Task: estimate the r2SCAN+rVV10 result for GaN(10-10) whose top Ga and N atoms carry one NH2 and one H respectively, after Cl has displaced 6.1 NH2 per nm² (simulation cell with a 0.99 nm² cross-section parallel to the surface) (remark: from a provisional projection).
Answer: mean ICOHP of the intact Ga–N back bonds before modification, for surface Ga bonded to 1 Cl of the added atoms -5.46 eV and mean ICOHP of the intact Ga–N back bonds after modification, for surface Ga bonded to 1 added Cl -5.46 eV